Simulation summary

With DFT-HSE06, we obtain for delafossite AgTaN2 (R-3m) (remark: without LO-TO splitting) a top zone-centre optical mode of 758 cm^-1.

With r²SCAN+DMFT at 600 K with a fixed double counting, we obtain for FeCoSi2 (P21) (double counting: fixed, bands: r2scan, kelvin: 600, wavelength: 5000) an energy gap of the paramagnetic phase in the DMFT optical-response calculation of 0.0 eV, a DMFT reflectance at 5000 nm of 75 %, an α_DMFT(λ = 5000 nm) of 16.3 per μm, a DMFT optical conductivity integrated up to 0.5 eV, normalized to the band-structure value of 81 %, a flat-surface solar absorptivity calculated by DMFT of 55 % and a T_vis of a 10 nm metal film from DMFT of 28 %.